Q: What does RPBE on rescaled r2SCAN geometries give for brittle cleavage along a (0001) sheet of Mo solutes occupying Ru lattice sites in hexagonal Ru [P63/mmc, #194] (3.95 Mo atoms/nm² (1 per 4 primitive surface cells), charge-neutral supercell, cleaved between atomic layers 2.13 Å apart) (remark: not checked against measurements)?
A: The change in rigid work of separation per Mo atom relative to the pure crystal is 0.12 eV, the maximum traction under rigid separation (estimated at the r2SCAN peak-traction opening) is 35.0 GPa and the relative shift of the maximum traction from the pure-crystal value, estimated at the opening of maximum traction in r2SCAN is 0.2 %.